Computed values

Calculations on SiH4 adsorbed on bare Cu(100) (coverage 0.99 per nm², intact) with RPBE (remark: the same calculation in r2SCAN+rVV10 missed its lab check; at best metastable, as a reacted form is lower in r2SCAN+rVV10) yield an adsorption energy (negative if bound) of 0.11 eV.